Calculations on IrLaSn (P$\bar{6}$2m) with DFT-PBE yield a formation energy per atom of -0.80 eV per atom.